{"formula": "TiSi2", "sg": "Fddd", "case": "free-standing 0.21 nm thick (001) film, with a the shortest axis and c the longest, 1 atomic layer", "xc": "PBEsol on rescaled r2SCAN geometries", "remark": "this method missed its lab check on elements' work functions", "workfunction ϕ [eV]": 4.11}
{"formula": "Rh", "sg": "#225", "case": "freestanding 1.1-nm-thick (111)-oriented thin film, 5-atomic-layer slab, ordered H adsorption on the top side at a coverage of 8 × 10¹⁴ atoms/cm²", "xc": "PBEsol on rescaled r2SCAN geometries", "remark": "this method missed its lab check on elements' work functions", "average work function of the top and bottom surfaces [eV]": 5.33}
{"formula": "one Y atom on free-standing graphene with a six-atom hole (one ring) whose 6 rim atoms each carry one H", "case": "where it lands, in a periodic sheet of 72 atoms", "xc": "r2SCAN+rVV10", "work function on the adatom side of the sheet [eV]": 3.60}
{"formula": "an adlayer of N(CH3)2 on Mo(111)", "case": "1.2 nm² cell", "xc": "rev-vdW-DF2", "Φ at 5.8 adsorbates per nm² [eV]": 3.00, "Bader net charge per adsorbed species (mean) at 5.8/nm² [e]": -0.52}
{"formula": "Au", "sg": "Fm-3m", "case": "free-standing 0.95 nm thick (111) film, 4 atomic layers", "xc": "RPBE on rescaled r2SCAN geometries", "remark": "this method missed its lab check on elements' work functions", "workfunction ϕ [eV]": 5.01}
{"formula": "CHC on Ru(0001)", "case": "1.02 nm² surface supercell", "xc": "rev-vdW-DF2", "Φ at 7.9 adsorbates per nm² [eV]": 3.83, "Bader net charge per adsorbed species (mean) at 7.9/nm² [e]": -0.58}
{"formula": "an adlayer of acac on Al-terminated RuAl(100)", "case": "1.61 nm² cell, acac: acetylacetonate", "xc": "rev-vdW-DF2", "Φ at 3.7 adsorbates per nm² [eV]": 2.38, "Bader net charge per adsorbed species (mean) at 3.7/nm² [e]": -1.15, "Φ at 5.0 adsorbates per nm² [eV]": 3.81, "Bader net charge per adsorbed species (mean) at 5.0/nm² [e]": -1.03}
{"formula": "Al", "sg": "Fm-3m", "case": "free-standing 2.1 nm diameter [111] nanowire, 151 atoms per repeat", "xc": "RPBE on rescaled r2SCAN geometries", "remark": "this method missed its lab check on elements' work functions", "workfunction ϕ [eV]": 4.03}
{"formula": "AlRh", "sg": "#221", "case": "freestanding 0.57-nm-diameter nanowire oriented along the [111] direction, 10-atom Al₅Rh₅ repeat unit", "xc": "PBEsol on rescaled r2SCAN geometries", "remark": "this method missed its lab check on elements' work functions; counted from a Fermi level inside its gap", "workfunction ϕ [eV]": 4.52}
{"formula": "WSi2", "sg": "I4/mmm", "case": "free-standing 0.68 nm thick (110) film, 3 atomic layers, with 5.6 O atoms/nm² adsorbed in an ordered layer on the top face", "xc": "PBEsol on rescaled r2SCAN geometries", "remark": "this method missed its lab check on elements' work functions", "average work function of the top and bottom surfaces [eV]": 4.69}
{"formula": "NTa", "sg": "#187", "case": "freestanding 0.87-nm-diameter nanowire oriented along the [0001] direction, 16-atom Ta₈N₈ repeat unit", "xc": "PBEsol on rescaled r2SCAN geometries", "remark": "this method missed its lab check on elements' work functions", "workfunction ϕ [eV]": 4.44}
{"formula": "CH₃/γ-TiAl(110) (Al-terminated)", "case": "1.37 nm² surface supercell", "xc": "rev-vdW-DF2", "remark": "the surface itself rearranges; at best metastable in rev-vdW-DF2", "Φ at 8.8 adsorbates per nm² [eV]": 4.75, "Bader net charge per adsorbed species (mean) at 8.8/nm² [e]": -0.73, "Φ at 11.7 adsorbates per nm² [eV]": 4.53, "Bader net charge per adsorbed species (mean) at 11.7/nm² [e]": -0.79, "Φ at 14.6 adsorbates per nm² [eV]": 4.01, "Bader net charge per adsorbed species (mean) at 14.6/nm² [e]": -0.86}